{"formula": "InGaZnO4 (amorphous, low density, 5.24 g/cm³)", "case": "O atom (bonded to 3 In and 1 Zn; to 2 In and 1 Zn without the defect; 2.79 Å from the defect) at interstitial H (charge -1; as H on metal; nearest metals In at 1.8 Å, In at 2.8 Å, Ga at 3.0 Å, Zn at 3.2 Å and In at 3.3 Å)", "xc": "r²SCAN", "remark": "not checked against measurements; a learned potential made the glass; usually not the lowest form at this charge; includes a lasting rearrangement of the glass; without the cell's charged background, about 0.2 eV higher per unit of positive charge; with the core hole its sign may differ", "initial-state chemical shift of the O 1s binding energy from its mean in the defect-free film [eV]": -0.21, "initial-state O 1s core-level binding energy shift relative to the same atom in the defect-free structure [eV]": 0.28}